Computed values

W (110), bare, Mo(C6H6)2 adsorbed on a full inhibitor layer of bis(dimethylamino)dimethylsilane (bound by SiMe2(NMe2)2 → SiC4H12N* + C2H6N*; 1.3 per nm²), cell footprint 1.48 nm², gas pressure set to 10 Pa; transition-state theory on rev-vdW-DF2//r2SCAN+rVV10 (remark: not checked against measurements; a structure isn't fully relaxed; with estimated vibrations); log10 of the equilibrium fractional coverage of the molecular (non-dissociated) precursor state at 250 °C, ignoring its reactions: -8.5
Ge(100)-(2×1), with one H on each dimer atom, butanethiol adsorbed, 1.28 nm² cell, gas at 10 Pa; transition-state theory on r2SCAN+rVV10 (remark: not checked against measurements); log10 of the equilibrium fractional coverage of the molecular (non-dissociated) precursor state at 250 °C, ignoring its reactions: -9.5
amorphous Al$_2$O$_3$ with 7.2 OH/nm², Mo(C6H6)2 adsorbed on a full inhibitor layer of acetic acid (bound by AcOH + OH* → C2H3O2* + H2O; 5.4 per nm²), less one molecule per cell,, cell footprint 1.11 nm², gas pressure set to 10 Pa; transition-state theory on optB88-vdW//r2SCAN+rVV10 (remark: not checked against measurements; a structure isn't fully relaxed; one patch of a glass that a learned potential made; the reference layer relaxed to a lower form; the slab has a lower form; with estimated vibrations); log10 of the equilibrium fractional coverage of the molecular (non-dissociated) precursor state at 250 °C, ignoring its reactions: -3.8
dried amorphous SiO2, with strained, exposed Si and 1.4 free OH per nm², methylsilane adsorbed, 1.45 nm² cell, gas at 10 Pa; transition-state theory on optB88-vdW//r2SCAN+rVV10 (remark: not checked against measurements; one patch of a glass that a learned potential made; the slab has a lower form); log10 of the equilibrium fractional coverage of the molecular (non-dissociated) precursor state at 250 °C, ignoring its reactions: -6.4